Calculated properties

Q: What does RPBE//r2SCAN+rVV10 give for the reaction Ga* + 3 F* + 2 iPrOH(g) → Ga vacancy + GaF(OiPr)2(g) + 2 HF(g) at a top Ga atom (originally bonded to 3 F and 2 O) on (010) surface of fluorinated β-Ga₂O₃, 11.6 F atoms/nm² (A = 1.37 nm² per surface cell) (remark: r2SCAN+rVV10 missed its lab check on which materials etch; the surface is metastable, as it has a lower form)?
A: The overall reaction energy per atom removed is 2.81 eV.

Task: estimate the RPBE result for carbon at the (11-21)[1-100] symmetric tilt grain boundary in hcp ruthenium (areal solute density 1/0.84 nm⁻²) (remark: only its sign in r2SCAN was checked against measurements).
Answer: Rice-Wang change in the work of separation per solute atom (negative if embrittling) (solute at its most stable site on either fracture surface) -1.25 eV

Q: What does r2SCAN-D4//ωB97X-D3(BJ) give for the gas-phase dissociative electron attachment e⁻ + GeMeF3 → GeMeF2 + F⁻ (remark: not checked against measurements)?
A: The thermochemical threshold energy at 0 K is 2.14 eV.

Task: estimate the ωB97M-V//ωB97X-D3(BJ) result for CrO₂Br₂⁻(g) → CrOBr₂⁻(g) + O(g) (remark: not checked against measurements; unsure, as CCSD(T) disagrees; the double hybrid and the other functionals disagree).
Answer: dissociation energy at 0 K 4.48 eV

Q: What does r2SCAN + Boltzmann transport with a constant relaxation time give for ZrB12 [Fm-3m] (r2SCAN structure) (remark: this method missed its lab check on Hall coefficients for a constant mean free path)?
A: The ordinary weak-field Hall coefficient at 295 K (negative if electron-like) is -2.43 ×10⁻¹⁰ m³/C.

Q: What does transition-state theory on rev-vdW-DF2//r2SCAN+rVV10 give for the reaction MoCl5 → MoCl4* + Cl* at a full inhibitor layer of acetic acid (bound by AcOH → C2H3O2* + ½ H2; 7.4 per nm²), less one molecule per cell, on bare W(110) surface (surface cell area 1.48 nm², p = 10 Pa) (remark: not checked against measurements; each molecule is taken to wait as the bound ion; the adsorbed precursor is ionized, so this holds only at about one per cell; the inhibitors move aside, over an unknown barrier; with estimated vibrations)?
A: The Arrhenius activation energy of the reaction from the adsorbed state (400 °C) is 1.37 eV, the log10 of the rate constant of the reaction from the adsorbed state in s⁻¹ (400 °C) is 1.1 and the log10 of the forward rate per site in s⁻¹, ignoring the reverse reaction (400 °C) is -0.3.

Task: estimate the ωB97M-V//ωB97X-D3(BJ) result for the electron-induced dipolar dissociation of gaseous W(CF₃)Cl₅ into Cl⁻ and W(CF₃)Cl₄⁺ (remark: not checked against measurements).
Answer: thermochemical threshold energy at 0 K 7.07 eV

Task: estimate the r2SCAN-D4//ωB97X-D3(BJ) result for the reactant complex of the gas-phase reaction Ru(cyclo[CHCHCHCHN])(EtCp) + C6H5OH → Ru(OC6H5)(EtCp) + cyclo[CHCHCHCHNH] (singlet; second reactant: a molecular model of a phenolic hydroxyl; surface modeled: an oxidised carbon mask, or a resist) (remark: not checked against measurements).
Answer: enthalpy at 298 K relative to the separated reactants -51.7 kJ/mol

Q: What does rev-vdW-DF2//r2SCAN+rVV10 give for the reaction SiMe3Cl → SiMe3* + Cl* (SiMe3Cl = chlorotrimethylsilane) on TiN(100) (clean surface) (slab cell with a surface area of 1.16 nm²) (remark: not checked against measurements)?
A: The reaction energy (from the separated reactants to the adsorbed products) is -0.65 eV.

Task: estimate the hybrid DFT (HSE06) result for hexagonal CaZnGe [P6₃/mmc] (DFT-r2SCAN optimised crystal structure) (remark: its Fermi surface is small, so slight doping could change this greatly).
Answer: ballistic conductance per area (across the (0001) plane) 0.0235 ×10¹⁵ S/m², ballistic conductance per area (across the (10-10) plane) 0.0235 ×10¹⁵ S/m², ballistic conductance per area (across the (11-20) plane) 0.0236 ×10¹⁵ S/m² and ballistic conductance per area (across the (10-11) plane) 0.0241 ×10¹⁵ S/m²

Q: What does PBEsol on r2SCAN geometries give for an Au-on-N substitution in tetragonal Ti₂N [P4₂/mnm, #136] (rich conditions defined by equilibrium with the elemental solids or by vacancy formation energies falling to zero, other intermetallic or compound phases disregarded) (remark: not checked against measurements)?
A: The solution energy (Ti-rich, Au from bulk Au) is 3.83 eV and the solution energy (N-rich, Au from bulk Au) is 8.25 eV.

Q: What does binary-encounter-Bethe (BEB) theory on Hartree-Fock orbitals with an ωB97M-V threshold give for gaseous SnMe2I (name: iododimethyltin) (remark: not checked against measurements)?
A: The peak total electron-impact ionization cross section is 15.5 Å² and the electron energy at the peak of the ionization cross section is 59 eV.